First-principles data

With r2SCAN, we obtain for orthorhombic Al4Ba3 (Immm, No. 71) a volume of 35.6 Å³ per atom.